Calculated properties

| compound | case | functional | remark | result |
|---|---|---|---|---|
| the gas-phase reaction Ru(cyclo[CHCHCHCHN])(EtCp) + C6H5OH → Ru(OC6H5)(cyclo[CHCHCHCHN]) + EtCpH | second reactant: a molecular model of a phenolic hydroxyl; surface modeled: an oxidised carbon mask, or a resist; EtCpH: 1-ethylcyclopentadiene | PW6B95-D3(BJ)//ωB97X-D3(BJ) | not checked against measurements; the saddle lies below the separated products; part of the path wasn't followed, so the barrier may be higher | activation enthalpy at 298 K relative to the separated reactants on the singlet surface 185.2 kJ mol⁻¹ |
| bare cubic TaN(100), distorted | N atom (bonded to 2 C and Hf, and to Ta of the surface; N-C 1.47 to 1.48 Å, N-Hf 2.13 Å, N-surface Ta 2.37 Å) of intact adsorbed Hf(NEtMe)4, coverage 0.65 per nm² | r2SCAN on r2SCAN+rVV10 geometries | the thin slab distorts; the surface is metastable, as it has a lower form; the hole is probably overscreened in this small cell | Bader charge on core-ionised N, counting the hole's positive charge -1.20 e; adsorbate Bader electron gain in the core-hole state (overstates charge transfer) 0.60 |
| oxygen vacancy near the a-SiO2/β-Ga2O3(010) interface | site with 3 Ga nearest neighbours, 0.9 Å into β-Ga2O3 from interface 1 | TASK | one site in one model; shallow levels aren't counted | stable charge state q for E_F at valence-band maximum of β-Ga2O3 2 e; favored defect charge state with the Fermi level at E_C of β-Ga2O3 0.00 e |
| amorphous In-Ga-Zn-O (In:Ga:Zn = 2:1:1) | O atom (bonded to 1 In and 2 Ga; 2.65 Å from the defect) at interstitial H (charge -1; as a hydroxyl; nearest metals Zn at 2.6 Å, Ga at 2.7 Å, In at 2.7 Å, In at 2.7 Å and Zn at 3.1 Å) | DFT (r2SCAN) | not checked against measurements; a learned potential made the glass; it may ionize in a larger cell; metals trap two of the electrons, and in HSE06 such forms are almost never as stable as charge +1; without the cell's charged background, about 0.2 eV higher per unit of positive charge; with the core hole its sign may differ | initial-state contribution to the O 1s binding energy shift from the average over O atoms in the defect-free film 0.21 eV; change in the atom's initial-state O 1s binding energy on introducing the defect -0.04 eV |